First-principles data

single Ti adatom on Ta(110) with both in-plane lattice constants reduced by 3%
functional: transition-state theory on r²SCAN+rVV10
remark: not checked against measurements; functionals disagree on its spin; only a scale, as the barrier is under 3 kT
hop frequency per pathway in the easiest direction at 250 °C: 1.6e+11 s⁻¹
hop frequency per pathway in the easiest direction at 400 °C: 2.7e+11 s⁻¹